r2SCAN run on Cm(OH)2Cl (P21/m) finished: density of states effective mass for electrons = 30 m0, effective density of states for electrons at T = 300 K = 4.1e+21 cm⁻³, energy separation to the next conduction band of the same spin = 0.00 eV, hole effective mass = 11 m0, m*_DOS,h = 10 m0, effective density of states in the valence band at 300 K = 7.9e+20 cm⁻³
r²SCAN+rVV10 run on rhombohedral potassium scandium uranium sulfide K3Sc3US8 (R-3m) finished: magnitude of e²qQ/h at the Sc site = 3.29 MHz, highest ν_NQR(Sc) = 0.685 MHz
r2SCAN run on double perovskite Sr2CuOsO6 finished: μ0M = 0.095 T, Fermi-level spin polarization = 100 %
r2SCAN run on cubic In3SeS3 (I-43m) finished: formation energy per atom = -0.67 eV atom⁻¹